Calculated properties

r2SCAN predicts that LiCaP (space group P-62m) has a CBM effective mass of 0.40 m₀.
r2SCAN predicts that BiZnK₄Sb (space group #160) has a CBM effective mass of 0.23 m₀.
PBEsol gives Cd2Mg2S3Se (space group Pmm2) a CBM effective mass of 0.18 m₀.
OFR2 predicts that TiZnO₃ (space group #36) (remark: doubtful) has a CBM effective mass of 2.06 m₀.
rSCAN predicts that Ag3AlGa2Se6 (space group C2) has a CBM effective mass of 0.10 m₀.
EV93 gives B2NP (space group Pmn21) a CBM effective mass of 0.64 m₀.
PBEsol gives Al₂Zn₃CdAg₂S₈ (space group #1) a CBM effective mass of 0.19 m₀.
optPBE-vdW gives LaInRb₂S₄ (space group #10) a CBM effective mass of 0.25 m₀.
rev-vdW-DF2 gives Al₅P₄Sb (space group #82) (remark: doubtful) a CBM effective mass of 0.32 m₀.
LDA predicts that PbIn₂Cl₂Br₂ (space group #12) (remark: doubtful: it relaxed to a cell whose proportions differ from the given one's by over 8%) has a CBM effective mass of 0.57 m₀.
rev-vdW-DF2 predicts that Ga₂Mg₂Se₅ (space group #164) has a CBM effective mass of 0.10 m₀.
r2SCAN predicts that Na3TaSe4 (space group I-42m) has a CBM effective mass of 1.08 m₀.
rVV10 gives Co₂AgBO₄ (space group #121) (remark: not the ground state; doubtful) a CBM effective mass of 0.32 m₀.
optB86b-vdW gives YInO3 (space group Pnma) a CBM effective mass of 0.38 m₀.
MGGAC gives RhNaK₂I₄Br₂ (space group #12) (remark: doubtful) a CBM effective mass of 1.07 m₀.
PBEsol predicts that AuScS₂ (space group #160) has a CBM effective mass of 0.42 m₀.
GLLB-SC gives BiY₃S₄Se₂ (space group #6) a CBM effective mass of 0.68 m₀.
PBEsol predicts that HfSr₂S₄ (space group #139) (remark: doubtful) has a CBM effective mass of 0.22 m₀.
r2SCAN+D3(BJ)-ATM+SOC gives In2Ga2SSe3 (space group Cm) a CBM effective mass of 0.18 m₀.
TASK gives Ag₂BeGeS₄ (space group #82) (remark: doubtful) a CBM effective mass of 0.61 m₀.
r2SCAN predicts that BaSr3Cd2Sb4 (space group Cm) has a CBM effective mass of 0.17 m₀.
MS-PBEl gives TlCdRbCl₆ (space group #149) a CBM effective mass of 1.25 m₀.
GAM gives CoLuH₆ (space group #166) a CBM effective mass of 0.62 m₀.
PBEsol+D3(BJ) predicts that CdCsP (space group #187) has a CBM effective mass of 0.07 m₀.
PBEsol gives OsSb4 (space group C2221) a CBM effective mass of 0.48 m₀.
PBEsol gives Zn₂Mg₃O₅ (space group #12) a CBM effective mass of 0.28 m₀.
HSE06 predicts that In₄CdP₄Se (space group #160) has a CBM effective mass of 0.08 m₀.
r2SCAN predicts that RbKZn2P2 (space group P-3m1) (remark: doubtful) has a CBM effective mass of 0.19 m₀.
vdW-DF2 gives NaGaSbH (space group P3m1) a CBM effective mass of 0.03 m₀.
PBEsol gives GaIrTiZn (space group #216) a CBM effective mass of 1.64 m₀.
r2SCAN+D4 gives CaSr₂BaS₄ (space group #65) (remark: doubtful) a CBM effective mass of 0.44 m₀.
PBEsol gives CaSr₃S₂O₂ (space group #123) a CBM effective mass of 0.41 m₀.